{"formula": "Y3CTe2", "sg": "Immm", "xc": "r2SCAN+rVV10", "average atomic basin volume of yttrium from Bader analysis [Å³]": 16.1, "average atomic basin volume of carbon from Bader analysis [Å³]": 24.4, "average atomic basin volume of tellurium from Bader analysis [Å³]": 37.5}
{"formula": "intermetallic WMn4Al3", "sg": "P4/mmm", "xc": "r2SCAN", "average atomic basin volume of tungsten from Bader analysis [Å³]": 15.1, "average atomic basin volume of manganese from Bader analysis [Å³]": 15.4, "average atomic basin volume of aluminum from Bader analysis [Å³]": 9.7}